## hexagonal Sc₄CuC₂Sb (#187), substitutional Ga on the Sb site (GaSb), 1 out of 4
r²SCAN+SOC results
remark: doubtful: it includes the strain energy of another functional's geometry
substitution energy: 0.32 eV

## hexagonal MgPd₂Ga (#194), substitutional Sn on the Ga site (SnGa), 1 out of 8
DFT (PBEsol) results
substitution energy: 0.24 eV

## Ta3Nb3AsP5 (P1), Ti substituting for Ta (next to 4 As and 2 P), 1 in 12
PET-MAD-S 1.6 (machine-learned potential) results
substitution energy: -0.82 eV

## L12 AuCu3 (Pm-3m), Sc substituting for Au, 1 in 8
PET-OMAD-S (machine-learned potential) results
substitution energy: -0.40 eV

## orthorhombic Ca₂Rh₄NiB₄ (#69), substitutional Cu on the Rh site (CuRh) (site 1 of 2), 1 out of 12
PET-OMat-S (machine-learned potential) results
substitution energy: 1.62 eV

## L12 Ni₃Sn (#221), substitutional Lu on the Sn site (LuSn), 1 out of 8
PET-OMAD-S (machine-learned potential) results
substitution energy: 0.08 eV

## triclinic In₅AlN₅As (#1), substitutional Ga on the In site (GaIn) (site 3 of 5), 1 out of 10
HSE06 hybrid DFT results
remark: doubtful: it includes the strain energy of another functional's geometry
substitution energy: -0.21 eV

## tetragonal MgZn₂Al₂ (#139), substitutional Ag on the Zn site (AgZn), 1 out of 10
MACE-MPA-0 (machine-learned potential) results
substitution energy: -0.12 eV

## orthorhombic BaHfS₃ (#65), substitutional Bi on the Hf site (BiHf), 1 out of 6
HSE06 hybrid DFT results
remark: doubtful: it includes the strain energy of another functional's geometry
substitution energy: 5.84 eV

## rhombohedral Zr₂WTi₂C₅ (#160), substitutional P on the C site (PC) (next to 3 Ti and 3 W), 1 out of 20
SOGGA results
substitution energy: 0.07 eV

## orthorhombic Sc₂Se₂Te (#71), substitutional Sb on the Te site (SbTe), 1 out of 9
r²SCAN+rVV10 results
substitution energy: 1.79 eV

## rhombohedral MoB₂, substitutional Sn on the Mo site (SnMo), 1 out of 8
HSE06 hybrid DFT results
substitution energy: 5.46 eV

## trigonal Zr₂Ni₁₂Si₇ (#147), substitutional Zn on the Si site (ZnSi) (6-fold site), 1 out of 14
MACE-MPA-0 (machine-learned potential) results
substitution energy: 0.89 eV

## cubic TiF₃, substitutional Hf on the Ti site (HfTi), 1 out of 8
BLYP results
remark: doubtful: it includes the strain energy of another functional's geometry
substitution energy: -0.76 eV

## α′-Ga₂S₃ (#9), substitutional I on the S site (IS) (site 2 of 3), 1 out of 18
PET-OMat-S (machine-learned potential) results
substitution energy: 0.71 eV

## orthorhombic Zr₂Ir₃PtSi₄ (#21), substitutional Hf on the Zr site (HfZr), 1 out of 6
optB88-vdW results
remark: doubtful: it includes the strain energy of another functional's geometry
substitution energy: 0.41 eV

## trigonal ZrSn₃S₅Te₃ (#156), substitutional I on the S site (IS) (site 1 of 5), 1 out of 15
r²SCAN+D3(BJ) results
substitution energy: 0.07 eV

## TaVAl6 (P4/mmm), Hf substituting for Ta, 1 in 4
HSE06 hybrid DFT results
remark: doubtful: it includes the strain energy of another functional's geometry
substitution energy: 0.07 eV

## AgInTe2 (I-42d), Br substituting for Te, 1 in 16
r²SCAN+D4+SOC results
remark: doubtful: it includes the strain energy of another functional's geometry
substitution energy: 0.34 eV

## Cr3Si-type Mo₃Sn, substitutional Ga on the Mo site (GaMo), 1 out of 24
rev-vdW-DF2 results
remark: doubtful: it includes the strain energy of another functional's geometry
substitution energy: 0.92 eV

## cubic VIrAl₂ (#225), substitutional Pd on the Ir site (Pd_Ir), 1 out of 8
r2SCAN meta-GGA results
substitution energy: 0.51 eV

## monoclinic Hg₂Zn₃SeTe₄ (#8), substitutional S on the Te site (STe) (site 3 of 4), 1 out of 12
r²SCAN+rVV10+SOC results
remark: doubtful: it includes the strain energy of another functional's geometry
substitution energy: -0.38 eV

## Hf4ZnGa (P4/mcc), Si substituting for Ga, 1 in 4
DFT (PBEsol) results
substitution energy: -1.00 eV

## CdSiP₂ chalcopyrite, substitutional Br on the P site (BrP), 1 out of 16
r2SCAN meta-GGA results
substitution energy: 1.66 eV

## Li2BeSiTe4 (I-4), B substituting for Be, 1 in 4
HSE06 hybrid DFT results
remark: doubtful: it includes the strain energy of another functional's geometry
substitution energy: 3.34 eV

## ZrW2O8 (Pmn21), Cl substituting for O (site 4 of 6), 1 in 32
r²SCAN+rVV10 results
remark: doubtful: it includes the strain energy of another functional's geometry
substitution energy: 1.78 eV

## Ag2CuAl4 (R3m), Sn substituting for Al (next to 3 Ag, 6 Al and 3 Cu), 1 in 16
r²SCAN+rVV10 results
remark: doubtful: it includes the strain energy of another functional's geometry
substitution energy: 0.69 eV

## rock-salt ZnO (Fm-3m), Ag substituting for Zn, 1 in 16
vdW-DF2 results
remark: doubtful: it includes the strain energy of another functional's geometry
substitution energy: 3.12 eV

## tetragonal ordered Sn₀.₅Ge₀.₅ (#115), substitutional Mn on the Sn site (MnSn) (site 1 of 2), 1 out of 16
DFT-LDA results
substitution energy: 1.80 eV

## tetragonal W₃B₂ (#127), substitutional P on the B site (PB), 1 out of 12
r2SCAN meta-GGA results
substitution energy: 1.62 eV

## Tl6SI4 (P4/mnc), In substituting for Tl (site 1 of 2), 1 in 24
MACE-MPA-0 (machine-learned potential) results
substitution energy: 0.32 eV

## tetragonal La₂Pt₄Al₃Si (#115), substitutional Au on the Pt site (AuPt) (site 1 of 3), 1 out of 16
r2SCAN meta-GGA results
remark: doubtful
substitution energy: 1.01 eV